First-principles data

When an isolated slab with 6 metal-atom layers built from bulk antipolar Pbca ZrO2 in the (001) orientation (indices based on a 10.1 × 5.3 × 5.1 Å cell, adsorbate-free, 1 Ge on the Zr sublattice per 53 Å² cell, dopants in the second cation plane from the surface) is calculated with PBEsol on r²SCAN+rVV10 geometries (remark: not checked against measurements), the ΔE_sol(Ge) (rutile GeO2 in, monoclinic ZrO2 out) is 0.325 eV per Ge and the change in vacuum-level discontinuity on dopant incorporation (surface near the dopants minus remote surface) is 0.88 eV.